First-principles data

In-site Cd (Cd_In) in InAs in I4̄m2, #119 (under -3% of biaxial strain in the (001) plane, 25% Cd) was studied in DFT (PBEsol), where its cell length a equals 4.175 Å, its unit cell dimension c equals 6.284 Å, its average bond length at the dopant site (4 nearest neighbors) equals 2.599 Å and its change in cell volume per atom equals -0.070 %.